DFT results

Calculations on a single P atom adsorbed on Nb(110) with r2SCAN+rVV10 yield a distance to the closest Nb atom at the transition state for the easiest surface hop of 2.39 Å, a vertical distance above the clean surface's outermost atom at the saddle of the minimum-barrier hop of 1.74 Å, a Bader partial charge at the lowest-barrier hop's transition state of -1.06 e and an unsigned Hirshfeld spin moment of the adatom in the transition state for the easiest hop of 0.00 μB.

With HSE06 + one-dimensional multiphonon theory, we obtain for a missing N atom (VN) in BN (space group F-43m, cubic) (M_tot = 1 μ_B at q = +2, M_tot = 0 μ_B at q = +1) (remark: other routes probably dominate; such values missed their lab check badly, and real capture can be far faster) a hole capture cross-section σp at 300 K via direct multiphonon emission, defect charge q = +1 before capture of 1.2e-22 cm², a hole capture cross-section σp at 150 K via direct multiphonon emission, defect charge q = +1 before capture of 1.4e-23 cm², a hole capture cross-section σp at 450 K via direct multiphonon emission, defect charge q = +1 before capture of 3.2e-22 cm², a nonradiative hole capture coefficient at 300 K, direct multiphonon emission, for a centre initially in charge state +1 of 1.4e-15 cm³/s and a thermal activation energy of σp near 300 K, hole capture by the defect in charge state +1 of 0.07 eV.

With r2SCAN with HSE06 band edges, we obtain for substitutional Zr on the Al site (ZrAl) in ordered Ga0.25Al0.75P (space group P-43m, cubic) (ordered phase of the alloy) (remark: a further charge may be stable; this method missed its lab check) a maximum stable charge state, q_max of 1 e and a lowest stable charge state of 0.00 e.

With r2SCAN+rVV10, we obtain for the reaction Pt(MeCp)Me3 → Pt(MeCp)Me2* + Me* (dissociative adsorption) on bare Rh(111) (0.99 nm² cell) (remark: r2SCAN+rVV10's magnetism here may be an artefact) a transition-state interatomic distance of the Pt–C bond broken in the reaction of 2.57 Å and a lower bound on ν_imag at the transition state of 131 cm^-1.